First-principles data

With DFT (r2SCAN), we obtain for Cu1 Ge1 Sc1(10-11) (space group P-62m, #189) a surface energy of 1.7 J m⁻².